## CMg36 [P-3m1, no. 164], spin polarization neglected
r²SCAN results
volume: 22.1 Å³/atom